Simulation summary

At the ωB97M-V//r²SCAN+rVV10 with a CCSD(T) cluster correction level, the reaction OH* + ethanedithiol → C2H5S2* + H2O (ethanedithiol = 1,2-ethanedithiol) on methylated a-SiO2 representing SiOCH, with surface densities of 2.8 nm⁻² for Si-CH3 and 1.4 nm⁻² for OH (1.45 nm² cell) (remark: r2SCAN+rVV10 missed its lab check on barriers; a lower path may exist; one patch of a glass that a learned potential made; the slab may have a lower form) shows an apparent activation energy relative to the separated reactants of 1.21 eV. According to ωB97M-V//r²SCAN+rVV10, the reaction [C2H5O]* + MoO2Cl2 → Cl* + [C2H5O]MoO2Cl at a full inhibitor layer of ethanol (bound by EtOH + OH* → C2H5O* + H2O; 3.4 per nm²) on amorphous WO3 with 4.1 OH/nm² (model of the native oxide on W) (1.46 nm² cell) (remark: not checked against measurements; from a constrained structure, not a true saddle; one patch of a glass that a learned potential made; the products lie above the transition state) has an apparent activation energy relative to the separated reactants of 1.38 eV. At the r²SCAN+rVV10 level, the reaction Ru(tmm)(CO)3 → Ru(tmm)(CO)2* + CO* (Ru(tmm)(CO)3 = tricarbonyl(trimethylenemethane)ruthenium) at a full inhibitor layer of benzenethiol (bound by PhSH → C6H5* + S* + ½ H2; 1.9 per nm²) on Ru (0001), bare (1.57 nm² cell) (remark: not checked against measurements; the inhibitors move aside, over an unknown barrier; the top may be a constrained point on the way into the layer) shows an apparent activation energy relative to the separated reactants of 0.65 eV and a change in transition-state energy on inhibition, inhibited minus uninhibited, most favourable site on each surface of 4.59 eV. At the r²SCAN+rVV10 level, the reaction Ru(EtCp)2 → C14H17Ru* + H* (by C-H scission; Ru(EtCp)2 = bis(ethylcyclopentadienyl)ruthenium) at a full inhibitor layer of ethanol (bound by EtOH → C2H5O* + ½ H2; 6.7 per nm²) on W (110), bare (1.48 nm² cell) (remark: not checked against measurements; an unconfirmed saddle) shows an apparent activation energy relative to the separated reactants of 1.59 eV, a barrier height measured from the adsorbed state of 2.24 eV and a change in transition-state energy on inhibition, inhibited minus uninhibited, most favourable site on each surface of 5.61 eV. At the optB88-vdW//r²SCAN+rVV10 level, the reaction N-H* + HfCl4 → N-HfCl3* + HCl at a full inhibitor layer of dichlorodimethylsilane (bound by SiMe2Cl2 + H* → SiC2H6Cl* + HCl; 2.6 per nm²) on NH2/NH-terminated amorphous Si3N4 (4.3 NH2/nm², 4.3 NH/nm²) (1.16 nm² cell) (remark: not checked against measurements; its edge-sharing tetrahedra may be unusually reactive; one patch of a glass that a learned potential made; the slab has a lower form) shows an apparent activation energy relative to the separated reactants of 0.76 eV, a barrier height measured from the adsorbed state of 1.49 eV, a change in transition-state energy on inhibition, inhibited minus uninhibited, most favourable site on each surface of 1.99 eV, an energy change of reaction from isolated reactants to adsorbed products of -0.09 eV and an overall energy change of reaction from isolated reactants to isolated products of 0.28 eV. According to PBE0-D3(BJ) on r²SCAN+rVV10 geometries, the reaction Si-O + HF → Si-F + H-O of one molecule with one Si-O bond in Si32P4O74 model of phosphosilicate glass with one phosphorus atom per eight silicon atoms (at one 1.62 Å bond picked as typical, with the attacked Si bonded to 4 O, and the leaving O to 2 Si at an angle of 148° to the bond) (remark: barely checked against measurements; the glass is a bond-switching model; probably about 0.2 eV too low, to judge by coupled cluster on molecules) has a transition state energy ETS (referenced to the free gas and pristine glass) of 1.25 eV and a reaction barrier measured from the molecule's most stable state beside the bond of 1.43 eV. According to PBE0-D3(BJ) on r²SCAN+rVV10 geometries, the reaction Si-F + HCl → Si-Cl + HF of one molecule with one Si-F bond in fluorine-doped silicate glass (SiOF) with 7 at% F (Si36F8O68 supercell) (at one 1.57 Å bond picked as typical, with the attacked Si bonded to 1 F and 3 O, and the leaving F to 1 Si) (remark: barely checked against measurements; the glass is a bond-switching model; probably about 0.2 eV too low, to judge by coupled cluster on molecules) has a transition state energy ETS (referenced to the free gas and pristine glass) of 1.64 eV and a reaction barrier measured from the molecule's most stable state beside the bond of 2.02 eV. According to optB88-vdW//r²SCAN+rVV10, the reaction [C6H5N]H* + HfCl4 → [C6H5N]HfCl3* + HCl at a full inhibitor layer of aniline (bound by aniline + OH* → C6H6N* + H2O; 2.3 per nm²), less one molecule per cell, on hydroxylated monoclinic ZrO2(-111), with 4.5 bridging OH per nm² (1.33 nm² cell) (remark: not checked against measurements; a higher saddle may lie on the way; from a constrained structure, not a true saddle) has an apparent activation energy relative to the separated reactants of -1.17 eV and a barrier height measured from the adsorbed state of 1.53 eV. At the rev-vdW-DF2//r²SCAN+rVV10 level, the reaction O-H* + Hf(OtBu)4 → O-Hf(OtBu)3* + tBuOH (Hf(OtBu)4 = tetrakis(tert-butoxo)hafnium) at a full inhibitor layer of butylphosphonic acid (bound by BuPO3H2 + OH* → PC4H10O3* + H2O; 3.3 per nm²) on amorphous HfO2 surface bearing 6.7 OH groups per nm² (1.19 nm² cell) (remark: not checked against measurements; from a constrained structure, not a true saddle; one patch of a glass that a learned potential made; other bonds change too) shows an apparent activation energy relative to the separated reactants of 6.48 eV and a change in transition-state energy on inhibition, inhibited minus uninhibited, most favourable site on each surface of 7.99 eV. At the rev-vdW-DF2//r²SCAN+rVV10 level, the reaction [C8H17S]* + MoO2Cl2 → Cl* + [C8H17S]MoO2Cl at a full inhibitor layer of 1-octanethiol (bound by OctSH + OH* → C8H17S* + H2O; 4.5 per nm²) on amorphous Al2O3 surface bearing 7.2 OH groups per nm² (1.11 nm² cell) (remark: not checked against measurements; one patch of a glass that a learned potential made; the slab has a lower form; the top may be a constrained point on the way into the layer) shows an apparent activation energy relative to the separated reactants of 0.00 eV. At the r²SCAN+rVV10 level, the reaction Hf(NMe2)4 → C8H23HfN4* + H* (by C-H scission; Hf(NMe2)4 = tetrakis(dimethylamido)hafnium) at a full inhibitor layer of methanethiol (bound by MeSH → CH3S* + ½ H2; 6.1 per nm²) on Cu (111), bare (1.48 nm² cell) (remark: not checked against measurements; an unconfirmed saddle; the inhibitors move aside, over an unknown barrier) shows an apparent activation energy relative to the separated reactants of 1.25 eV and a barrier height measured from the adsorbed state of 1.92 eV. According to optB88-vdW//r²SCAN+rVV10, the reaction Ru(EtCp)2 → C14H17Ru* + H* (by C-H scission, on the surface's metal atoms; Ru(EtCp)2 = bis(ethylcyclopentadienyl)ruthenium) at a full inhibitor layer of N,N-dimethylaniline (bound by PhNMe2 → C8H10N* + ½ H2; 2.2 per nm²) on clean TiN (100) facet (1.78 nm² cell) (remark: not checked against measurements; a higher saddle may lie on the way) has an apparent activation energy relative to the separated reactants of 2.25 eV and a change in transition-state energy on inhibition, inhibited minus uninhibited, most favourable site on each surface of 2.04 eV.